Computed values

compound	case	method	result
[Al(C$_{3}$H$_{2}$O$_{4}$)(OH)(H$_{2}$O)$_{3}$](aq)	octahedral, singlet, ligand bound by 2 carboxyl O; ligand, in any protonation state: malonate	ωB97M-V/SMD//B3LYP-D4 with no outer waters	Wiberg bond index between Al and the carboxyl O of the ligand 0.43; Wiberg bond order of the Al–hydroxide bond 0.57; lowest Al–OH2 Wiberg bond index 0.31; maximum aluminum–water bond order (Wiberg) 0.32
aqueous [Al(C4H4O4)(H2O)5]⁺	octahedral, singlet, ligand bound by 1 carboxyl O; ligand, in any protonation state: succinate	ωB97M-V/SMD//B3LYP-D4 with no outer waters	Wiberg bond index between Al and the carboxyl O of the ligand 0.45; lowest Al–OH2 Wiberg bond index 0.35; maximum aluminum–water bond order (Wiberg) 0.38